formula  space group  system  theory  result
InAl2TiO6  P-31m  -  r²SCAN+U  total magnetic moment per atom 0.00 μB per atom
SnOF2  Immm  -  HSE06  heat of formation -2.10 eV/atom
Hg-1201  P4/mmm  (111) surface plane  r2SCAN  surface energy per unit area 0.73 J m-2
GdCo  R-3m  (0001) surface plane  r2SCAN  electron work function 3.32 eV
BiAl2Se5  P-1  -  r²SCAN+rVV10  total magnetic moment per atom 0.00 μB per atom
NiAl3Ge3  Cmcm  -  r2SCAN  atomic volume 18.7 Å3/atom
In3O4  P21/c  -  r2SCAN  mass per unit volume 7.16 g/cc; ΔE vs. competing phases 53 meV atom⁻¹; cohesive energy 4.36 eV/atom; N(EF) 0.04 per eV per atom
MgVO2  P4/mmm  -  r²SCAN+U  largest local moment 2.18 μ_B; net magnetization 0.00 T; energetic preference for ferromagnetism over the lowest-lying alternative ordering -220 meV per magnetic atom
Y2BO3N  P3m1  -  r2SCAN  total magnetic moment per atom 0.00 μB per atom
Mn2IrAl  P4/mmm  -  r2SCAN  atomic volume 13.8 Å3/atom
Cu2Mg4V2O11  C2/m  -  HSE06  largest local moment 0.73 μ_B; net magnetization 0.00 T; energetic preference for ferromagnetism over the lowest-lying alternative ordering -41 meV per magnetic atom
MgTa  Cmme  -  r2SCAN  heat of formation 0.07 eV/atom